Computed values

We ran DFT-r2SCAN on AgLuS2 (I41md) and found that its total magnetic moment per atom is 0.00 μB/atom.
We ran r²SCAN+rVV10 on Cs6SbAs (#166) and found that its mass per unit volume is 4.67 g/cm^3, its decomposition energy ΔE_d (compound minus competing phases) is 6 meV atom⁻¹ and its E_coh per atom is 1.83 eV atom⁻¹.
When lithium barium titanium nitride (Li4Ba3Ti2N6) (#12) is calculated with r²SCANh, the computed energy gap is 2.23 eV.
When Sr2Ga3Si (P-6m2) is calculated with DFT-r2SCAN, the total magnetic moment per atom is 0.00 μB/atom.